{"formula": "Tl4C3", "sg": "#166", "xc": "MS2", "density of states within about 0.2 eV of the Fermi level [states/eV per atom]": 0.170}